Compound & Space group & System & Method & B-H-As angle [°] \\
\hline
cubic BAs & F-43m & interstitial H, charge 0, C3v symmetry, atom: the defect's H, with 1 B and 1 As as neighbours & r2SCAN & 180 \\